Calculated properties

Task: estimate the r2SCAN result for fluor-topaz (Al2SiO4F2) (at 300 K).
Answer: phonon frequency at which cumulative κ_lat reaches 50% of the total 110 1/cm and phonon frequency at which cumulative κ_lat reaches 90% of the total 277 1/cm

Q: What does r2SCAN give for CuV(PO4)2 (space group P21/m) (at 600 K)?
A: The phonon frequency at which cumulative κ_lat reaches 50% of the total is 65 1/cm and the phonon frequency at which cumulative κ_lat reaches 90% of the total is 251 1/cm.

Q: What does r2SCAN give for rhombohedral GaCrV3Se8 (space group R3m) (at 300 K)?
A: The phonon frequency at which cumulative κ_lat reaches 50% of the total is 40 1/cm and the phonon frequency at which cumulative κ_lat reaches 90% of the total is 75 1/cm.

Q: What does r2SCAN give for monoclinic Ca2MgMoO6 (space group P21/c) (at 300 K)?
A: The phonon frequency at which cumulative κ_lat reaches 50% of the total is 78 1/cm and the phonon frequency at which cumulative κ_lat reaches 90% of the total is 212 1/cm.

Task: estimate the r2SCAN+U result for triclinic BaLaMnNbO6 (space group P1) (at 300 K).
Answer: phonon frequency at which cumulative κ_lat reaches 50% of the total 49 1/cm and phonon frequency at which cumulative κ_lat reaches 90% of the total 176 1/cm

Q: What does r2SCAN give for triclinic CuZnW2O8 (space group P1) (at 600 K)?
A: The phonon frequency at which cumulative κ_lat reaches 50% of the total is 60 1/cm and the phonon frequency at which cumulative κ_lat reaches 90% of the total is 344 1/cm.

Q: What does r2SCAN give for hexagonal LaZn3N3 (space group P63/mmc) (at 300 K)?
A: The phonon frequency at which cumulative κ_lat reaches 50% of the total is 79 1/cm and the phonon frequency at which cumulative κ_lat reaches 90% of the total is 175 1/cm.

Q: What does r2SCAN give for orthorhombic CuPtPS2 (space group Cmc21) (at 600 K)?
A: The phonon frequency at which cumulative κ_lat reaches 50% of the total is 52 1/cm and the phonon frequency at which cumulative κ_lat reaches 90% of the total is 110 1/cm.

Task: estimate the r2SCAN+rVV10 result for LaGaSe2 (space group Pm) (at 600 K).
Answer: phonon frequency at which cumulative κ_lat reaches 50% of the total 50 1/cm and phonon frequency at which cumulative κ_lat reaches 90% of the total 112 1/cm

Q: What does r2SCAN+rVV10 give for L-SbOF (space group Pnma) (at 300 K)?
A: The phonon frequency at which cumulative κ_lat reaches 50% of the total is 67 1/cm and the phonon frequency at which cumulative κ_lat reaches 90% of the total is 427 1/cm.

Q: What does r2SCAN+rVV10 give for monoclinic BaSrCa2Se4 (space group P2/m) (at 300 K)?
A: The phonon frequency at which cumulative κ_lat reaches 50% of the total is 52 1/cm and the phonon frequency at which cumulative κ_lat reaches 90% of the total is 114 1/cm.

Task: estimate the r2SCAN result for rhombohedral In3AlO6 (space group R-3) (at 300 K).
Answer: phonon frequency at which cumulative κ_lat reaches 50% of the total 59 1/cm and phonon frequency at which cumulative κ_lat reaches 90% of the total 118 1/cm

Task: estimate the r2SCAN result for tetragonal CdZnS2 (space group I-42d) (at 300 K).
Answer: phonon frequency at which cumulative κ_lat reaches 50% of the total 38 1/cm and phonon frequency at which cumulative κ_lat reaches 90% of the total 77 1/cm

Task: estimate the r2SCAN+rVV10 result for rhombohedral K3Bi3HfSe8 (space group R-3m) (at 300 K).
Answer: phonon frequency at which cumulative κ_lat reaches 50% of the total 33 1/cm and phonon frequency at which cumulative κ_lat reaches 90% of the total 113 1/cm

Task: estimate the r2SCAN result for Zn3TeS2 (space group Cc) (at 300 K).
Answer: phonon frequency at which cumulative κ_lat reaches 50% of the total 43 1/cm and phonon frequency at which cumulative κ_lat reaches 90% of the total 64 1/cm

Q: What does r2SCAN+U give for orthorhombic Mn3V2O8 (space group Cmce) (at 600 K)?
A: The phonon frequency at which cumulative κ_lat reaches 50% of the total is 62 1/cm and the phonon frequency at which cumulative κ_lat reaches 90% of the total is 173 1/cm.

Q: What does r2SCAN+U give for BaSrNiWO6 (space group F-43m) (at 300 K)?
A: The phonon frequency at which cumulative κ_lat reaches 50% of the total is 108 1/cm and the phonon frequency at which cumulative κ_lat reaches 90% of the total is 360 1/cm.

Task: estimate the r2SCAN+rVV10 result for Ba6As3O (space group Cmc21) (at 300 K).
Answer: phonon frequency at which cumulative κ_lat reaches 50% of the total 23 1/cm and phonon frequency at which cumulative κ_lat reaches 90% of the total 57 1/cm

Task: estimate the r2SCAN+rVV10 result for trigonal Ca2Bi2Se5 (space group P-3m1) (at 600 K).
Answer: phonon frequency at which cumulative κ_lat reaches 50% of the total 37 1/cm and phonon frequency at which cumulative κ_lat reaches 90% of the total 111 1/cm

Q: What does r2SCAN+U give for orthorhombic AlWO4 (space group Cmmm) (at 600 K)?
A: The phonon frequency at which cumulative κ_lat reaches 50% of the total is 102 1/cm and the phonon frequency at which cumulative κ_lat reaches 90% of the total is 347 1/cm.

Task: estimate the r2SCAN result for chalcopyrite NaPN2 (space group I-42d) (at 300 K).
Answer: phonon frequency at which cumulative κ_lat reaches 50% of the total 99 1/cm and phonon frequency at which cumulative κ_lat reaches 90% of the total 340 1/cm

Task: estimate the r2SCAN+U result for triclinic MgV2O2F6 (space group P1) (at 300 K).
Answer: phonon frequency at which cumulative κ_lat reaches 50% of the total 56 1/cm and phonon frequency at which cumulative κ_lat reaches 90% of the total 241 1/cm

Q: What does r2SCAN+U give for mullite-type NdMn2O5 (at 600 K)?
A: The phonon frequency at which cumulative κ_lat reaches 50% of the total is 66 1/cm and the phonon frequency at which cumulative κ_lat reaches 90% of the total is 194 1/cm.

Task: estimate the r2SCAN result for monoclinic PrCuS2 (space group P21/c) (at 300 K).
Answer: phonon frequency at which cumulative κ_lat reaches 50% of the total 34 1/cm and phonon frequency at which cumulative κ_lat reaches 90% of the total 118 1/cm